{"compound": "a free-standing (111) film of 5 cation layers cut from polar orthorhombic (Pca21) HfO2", "system": "polar axis c, with 4 × (O added as a peroxide) on each face per 45 Å² cell", "method": "r²SCAN+rVV10", "remark": "not checked against measurements; the relaxation didn't fully converge; without spin, though a triplet is lower in r2SCAN+rVV10", "mean cation q_Bader (cation layer 1 from the +P face) [e]": 2.62, "mean cation q_Bader (cation layer 2 from the +P face) [e]": 2.66, "mean cation q_Bader (cation layer 3 from the +P face) [e]": 2.66, "mean cation q_Bader (cation layer 4 from the +P face) [e]": 2.66, "mean cation q_Bader (cation layer 5 from the +P face) [e]": 2.63}
{"compound": "free-standing wz-GaN(0001) (bulk space group P6_3mc, thickness of 6 cation layers)", "system": "2×2 cell, with 4 × (NH2⁻ added on the positive face and H⁺ added on the negative face) per 35 Å² cell", "method": "r²SCAN+rVV10", "remark": "not checked against measurements", "mean cation q_Bader (cation layer 1 from the +P face) [e]": 1.64, "mean cation q_Bader (cation layer 2 from the +P face) [e]": 1.62, "mean cation q_Bader (cation layer 3 from the +P face) [e]": 1.62, "mean cation q_Bader (cation layer 4 from the +P face) [e]": 1.62, "mean cation q_Bader (cation layer 5 from the +P face) [e]": 1.61, "mean cation q_Bader (cation layer 6 from the +P face) [e]": 1.62}